Simulation summary

Task: estimate the PBE0@PBE result for ordered W0.25Mo0.75S2 (space group Pmm2).
Answer: theoretical maximum gap around the Fermi energy 1.969 eV and theoretical ε(lowest unoccupied) − ε(highest occupied) 1.969 eV

Q: What does GGA-PBE give for a Zn atom occupying an Al lattice site in ordered Ga0.75Al0.25P0.5As0.5 (space group P1) (1 in 4)?
A: The theoretical maximum gap around the Fermi energy is 0.977 eV and the theoretical ε(lowest unoccupied) − ε(highest occupied) is 0.000 eV.

Q: What does PBE+D3 give for ordered Mg0.5Zn0.5Si0.5Ge0.5O3 (space group R3)?
A: The theoretical maximum gap around the Fermi energy is 3.408 eV and the theoretical ε(lowest unoccupied) − ε(highest occupied) is 3.408 eV.

Q: What does HSEsol give for CaPbB4C4 (space group I422)?
A: The theoretical maximum gap around the Fermi energy is 0.767 eV and the theoretical ε(lowest unoccupied) − ε(highest occupied) is 0.767 eV.